Compound; Case; Theory; Si-N Wiberg bond order (bond to the leaving group); IAO-derived charge of the silicon center [e]; IAO-derived partial atomic charge on the N being displaced [e]; Wiberg index of the Si–O bond just formed
first-formed intermediate of the aqueous etch step in which H2O, with the help of NH3, breaks the Si-N bond of Si(NH2)F2-N(SiH3)2 (a cluster representing silicon nitride); "3 further explicit waters, etchant at 1 mol/L, associative path; at this point: adduct"; ωB97M-V/SMD//B3LYP-D4; 0.72; 1.87; -1.33; 0.40